First-principles data

According to r²SCAN, D022 NbPd3 [I4/mmm] (-0.8% biaxial strain in the (100) plane) has a density of states within about 0.2 eV of the Fermi level of 0.449 states/eV per atom, a mean Fermi velocity of 4.767 10⁵ m/s, an energy relative to the unstrained cell of 1.571 meV/atom and a mean in-plane stress, positive in tension of -2.013 GPa.